{"formula": "YTiSi", "sg": "P4/nmm", "xc": "r²SCAN+rVV10", "ΔEf [eV atom⁻¹]": -0.75}
{"formula": "strontium tungsten oxide (Sr7W4O19)", "sg": "C2/m", "xc": "DFT (r2SCAN)", "ΔEf [eV atom⁻¹]": -2.95}
{"formula": "LiMn(PO4)F", "sg": "P-1", "xc": "r²SCAN+U", "ΔEf [eV atom⁻¹]": -2.54}
{"formula": "scrutinyite (lead dioxide)", "xc": "DFT (r2SCAN)", "ΔEf [eV atom⁻¹]": -0.96, "experimental value": "formation enthalpy = -265.8 kJ/mol, or -0.9183 eV/atom (α, 298 K)"}
{"formula": "rubidium gadolinium copper telluride (RbGd2CuTe4)", "sg": "Cmcm", "xc": "r²SCAN+rVV10", "ΔEf [eV atom⁻¹]": -1.35}
{"formula": "Pd-Ag-Bi compound Pd2AgBi", "sg": "Fm-3m", "xc": "DFT (r2SCAN)", "ΔEf [eV atom⁻¹]": -0.19}
{"formula": "Zr-Ni-Ag compound Zr2Ni2Ag", "sg": "P4/mbm", "xc": "DFT (r2SCAN)", "ΔEf [eV atom⁻¹]": -0.36}
{"formula": "titanium vanadium tin silicide (Ti4VSn2Si)", "sg": "I4/mcm", "xc": "r²SCAN+rVV10", "ΔEf [eV atom⁻¹]": -0.54}
{"formula": "K-Rh-Cd compound KRhCd3", "sg": "Imma", "xc": "r²SCAN+rVV10", "ΔEf [eV atom⁻¹]": -0.08}
{"formula": "rock-salt niobium carbide", "xc": "DFT (r2SCAN)", "ΔEf [eV atom⁻¹]": -0.64, "experimental value": "formation enthalpy = -33.7 kcal/mol (cubic face-centered)"}
{"formula": "zinc-blende gallium arsenide", "xc": "r²SCAN+rVV10", "ΔEf [eV atom⁻¹]": -0.44, "experimental value": "formation enthalpy = -71 kJ/mol, or -0.368 eV/atom (298 K)"}
{"formula": "barium platinum germanide (Ba2Pt5Ge3)", "sg": "Ibam", "xc": "DFT (r2SCAN)", "ΔEf [eV atom⁻¹]": -0.77}